Calculated properties

1. orthorhombic Ti4Fe2As3 (No. 38): r2SCAN K0 149 GPa
2. orthorhombic MgTi2N3 (No. 71): r2SCAN K0 250 GPa
3. monoclinic Sc5O5N (No. 12): r2SCAN K0 180 GPa
4. monoclinic Zr5O2N5 (No. 12): r2SCAN K0 239 GPa
5. natroxalate (Na2C2O4): r2SCAN K0 43 GPa
6. orthorhombic V3GaC (No. 63): r2SCAN K0 195 GPa
7. hexagonal Mn2Sn3O8 (No. 186): r2SCAN+U K0 129 GPa
8. triclinic Lu3CuO6 (No. 2): r2SCAN+U+rVV10 K0 171 GPa
9. tetragonal In2SnSe (No. 122): r2SCAN K0 40 GPa
10. orthorhombic Th6NiC4 (No. 63): r2SCAN K0 101 GPa
11. trigonal ordered Mg0.5Zn0.5O (No. 156): r2SCAN K0 137 GPa
12. hexagonal SrAs2O6 (No. 193): r2SCAN K0 125 GPa